Within r²SCAN, Mn at the (10-11)[1-210] symmetric tilt grain boundary in hcp Ru (most stable site, one solute atom per 0.66 nm²) is found to have a smallest Mn-Ru spacing around the Mn solute of 2.51 Å, an atoms-in-molecules (AIM) charge of the Mn solute atom of 0.66 e, a m<sub>Hirshfeld</sub> of the Mn solute of 2.96 Bohr magnetons and a Voronoi volume of the Mn solute of 12.9 Å^3.

Mn substituting for Al at the coincidence interface of RuAl(110) with Ti-terminated TiN(111) (most stable site, one solute atom per 1.64 nm², matched at 13:21 surface cells, rotated by 11.3°, TiN strained by 1.7% and -1.2%) was studied in r²SCAN (remark: an idealized interface, with no sites tried inside the TiN), where its smallest Mn-Ru spacing around the Mn solute equals 2.56 Å, its smallest Mn-Al spacing around the Mn solute equals 2.81 Å, its atoms-in-molecules (AIM) charge of the Mn solute atom equals 0.71 e, its m<sub>Hirshfeld</sub> of the Mn solute equals 3.12 Bohr magnetons and its Voronoi volume of the Mn solute equals 13.5 Å^3.